Computed values

compound  case  method  max. harmonic vib. freq. [cm-1]
aqueous [Ir(OH)4(H2O)2] complex  octahedral, S = 1/2  B3LYP-D4/C-PCM with no outer waters  3776